DFT results

According to r²SCAN+rVV10, MoCr7 (space group I4/mmm) has a cell volume per atom of 11.8 Å^3/atom.